DFT results

PBE0-D3(BJ)/SMD//B3LYP-D4 with no outer waters gives the aqueous equilibrium [Ce(H2O)9]⁴⁺ + F⁻ ⇌ [CeF(H2O)7]³⁺ + 2 H2O (remark: the same calculation in ωB97M-V/SMD missed its lab check; the method's mean absolute error on like measurements is 8.8 log units) a common logarithm of the equilibrium binding constant at 25 °C of 29.5. RPBE//rev-vdW-DF2 predicts that the bond scission of adsorbed BBB that gives B2* and B* on molybdenum (321) (remark: not checked against measurements) has a reaction energy at infinite separation of the adsorbed species of 0.56 eV. LDA on r2SCAN+rVV10 geometries predicts that a substrate-free ZrO2 film 8 cation layers thick, cut parallel to the (-101) plane of the monoclinic P21/c crystal (each surface carrying 5 added H2O per 35 Å²) (remark: the same calculation in r2SCAN+rVV10 missed its lab check) has a surface energy per unit area (mean of both faces, relative to the crystal and free H2O at 0 K) of -1.52 J/m² and an integral adsorption energy per H2O, starting from the uncovered film (negative for exothermic uptake) of -1.340 eV. harmonic transition-state theory on rev-vdW-DF2 gives the TaN(10-11) surface reaction Ta(NH3)F2* → Ta(NH3)F* + F* (ε phase, N-terminated slab) (remark: this method missed its lab check on barriers) a log10 kf(200 °C) in s⁻¹ of 3.5, a log10 kf(300 °C) in s⁻¹ of 5.2, a log10 kf(400 °C) in s⁻¹ of 6.4 and a lg(k_rev/s⁻¹) at 300 °C, site-normalised, unit coverages of 2.7. rev-vdW-DF2 gives adsorbed RuO4 on bare Rh(111) (coverage 1.01 per nm², reacted: split into RuO3 (on Rh) and O (on Rh), 1 Ru-O bond opened) (remark: the same calculation in r2SCAN+rVV10 missed its lab check; other products may be lower) a reactive chemisorption energy, gas-phase reference (negative = exothermic) of -3.48 eV. DLPNO-CCSD(T)/CBS//B3LYP-D4 plus ωB97M-V/SMD solvation gives the aqueous-phase reaction between H2O and Ge(OH)3(SnH3) forming Ge(OH)4 and SnH4 (1 molar in pure water, molecules treated as undissociated, explicit solvent omitted) (remark: checked against only a few measurements) a G(products) − G(reactants) at 25 °C of 7.1 kJ/mol. rev-vdW-DF2 predicts that an ordered monolayer of the alcohol C8H18O (R-OH → RO* + ½ H2, R = octyl) on bare W(110) substrate (4.72 × 10¹⁴ molecules/cm², 1 per cell) (remark: this kind of calculation missed its lab check; such tilts were far too large) has a chain tilt angle from the surface normal of 34 degrees. r2SCAN+rVV10 gives dicarbonyl(cyclopentadienyl)(ethyl)ruthenium adsorbed on a full inhibitor layer of acetylacetone (enol) (bound by Hacac + NH2* → C5H7O2* + NH3; 3.4 per nm²), less one molecule per cell, on amorphous Si3N4 with 4.3×10¹⁴ cm⁻² NH2 and 4.3×10¹⁴ cm⁻² NH (1.16 nm² periodic slab model) (remark: not checked against measurements; one patch of a glass that a learned potential made; the slab has a lower form) an E_ads of the molecule (negative = bound) of -0.85 eV.